A surface Zn atom (bonded to 3 O, and to N of the adsorbate; 1.1 Å below the adsorbate-free surface's top heavy atom) beside the adsorbed product of the step O-H* + Sn(iPr)(NMe2)3 → O-Sn(iPr)(NMe2)2* + HNMe2 on hydroxylated (0001) slab of wurtzite ZnO (bridging OH: 5.6 nm⁻²) (adsorbed at an areal density of 0.92/nm²) was studied in PBEsol ΔSCF on r2SCAN+rVV10 geometries (remark: its lab check passed, but had no case like this; the slab has an unscreened polarization field; the slab's own field lowers the top's lines by roughly 0.2 eV against the substrate's; the product may have lower forms), where its XPS chemical shift of Zn 2p3/2 from the substrate component equals 0.00 eV.